Computed values

With r2SCAN+rVV10, we obtain for monoclinic Cs2Sr3I8 (C2/m, monoclinic) a mean Bader charge (Cs) of 0.84 e, a mean Bader charge (Sr) of 1.55 e and a mean Bader charge (I) of -0.79 e.

With r2SCAN+rVV10, we obtain for CaTcCl6 (C2/m) a mean Bader charge (Ca) of 1.61 e, a mean Bader charge (Tc) of 1.71 e and a mean Bader charge (Cl) of -0.55 e.

Calculations on orthorhombic Ba4BiSbO8 (Cmmm, orthorhombic) with r2SCAN yield a mean Bader charge (Ba) of 1.55 e, a mean Bader charge (Bi) of 1.93 e, a mean Bader charge (Sb) of 2.97 e and a mean Bader charge (O) of -1.39 e.

Calculations on tetragonal PaOsPO (P4/nmm, tetragonal) with r2SCAN yield a mean Bader charge (Pa) of 2.32 e, a mean Bader charge (Os) of -0.44 e, a mean Bader charge (P) of -0.56 e and a mean Bader charge (O) of -1.32 e.

With r2SCAN, we obtain for Ca6Au3Ge5 (Cm) a mean Bader charge (Ca) of 1.39 e, a mean Bader charge (Au) of -1.00 e and a mean Bader charge (Ge) of -1.07 e.

With r2SCAN, we obtain for KRh2As2 (I4/mmm) a mean Bader charge (K) of 0.80 e, a mean Bader charge (Rh) of -0.21 e and a mean Bader charge (As) of -0.19 e.

Calculations on MnTe6O13 (R-3) with r2SCAN+U yield a mean Bader charge (Mn) of 1.61 e, a mean Bader charge (Te) of 2.42 e and a mean Bader charge (O) of -1.24 e.

With r2SCAN, we obtain for tetragonal Sr2PdPt3Ge4 (P-4m2, tetragonal) a mean Bader charge (Sr) of 1.43 e, a mean Bader charge (Pd) of -0.50 e, a mean Bader charge (Pt) of -1.13 e and a mean Bader charge (Ge) of 0.26 e.

With r2SCAN, we obtain for monoclinic TiRhZn2 (P21/m, monoclinic) a mean Bader charge (Ti) of 1.43 e, a mean Bader charge (Rh) of -1.21 e and a mean Bader charge (Zn) of -0.11 e.

Calculations on orthorhombic La3MoO7 (Cmcm, orthorhombic) with r2SCAN+U yield a mean Bader charge (La) of 2.15 e, a mean Bader charge (Mo) of 2.67 e and a mean Bader charge (O) of -1.30 e.

With r2SCAN, we obtain for Sr4AlSi3 (Pmm2) a mean Bader charge (Sr) of 1.30 e, a mean Bader charge (Al) of -0.27 e and a mean Bader charge (Si) of -1.64 e.

Calculations on triclinic CsTlGeTe3 (P-1, triclinic) with r2SCAN+rVV10 yield a mean Bader charge (Cs) of 0.77 e, a mean Bader charge (Tl) of 0.44 e, a mean Bader charge (Ge) of 0.44 e and a mean Bader charge (Te) of -0.55 e.

Calculations on orthorhombic Sc3Te2 (Pnma, orthorhombic) with r2SCAN yield a mean Bader charge (Sc) of 1.20 e and a mean Bader charge (Te) of -1.80 e.

Calculations on tetragonal Zr2Pt2In (P42/mnm, tetragonal) with r2SCAN yield a mean Bader charge (Zr) of 1.75 e, a mean Bader charge (Pt) of -1.73 e and a mean Bader charge (In) of -0.05 e.

Calculations on orthorhombic Ag2BiAlS4 (Pmn21, orthorhombic) with r2SCAN yield a mean Bader charge (Ag) of 0.43 e, a mean Bader charge (Bi) of 1.35 e, a mean Bader charge (Al) of 2.34 e and a mean Bader charge (S) of -1.14 e.

Calculations on triclinic La2Y3Mg (P-1, triclinic) with r2SCAN yield a mean Bader charge (La) of -0.15 e, a mean Bader charge (Y) of 0.43 e and a mean Bader charge (Mg) of -0.99 e.